| Crystal | Symmetry | Case | Method | Remark | ¹⁹³Ir A-tensor principal component of least magnitude [MHz] | ¹⁹³Ir A-tensor principal component (middle by magnitude) [MHz] | Principal ¹⁹³Ir hyperfine coupling constant (largest in magnitude) [MHz] |
|---|---|---|---|---|---|---|---|
| wurtzite ZnO | P63mc | Ir on Zn's site, charge +2, spin 1/2, about Cs symmetry, nucleus: Ir with 5 O at 1.92 to 2.07 Å, part of the defect and with the most spin | hybrid DFT (HSE06) | transition-metal guests' couplings missed their lab check; sensitive to the k-mesh; much of the isotropic part may be the PAW potential's error; the PAW potential made test molecules' isotropic parts too large; rough, as it's sensitive to the k-mesh; the orbital term is left out, and may be large; the isotropic part lacks core polarization; in a test radical the isotropic part was over 25% off the all-electron value | -6.20 | -30.2 | -87.4 |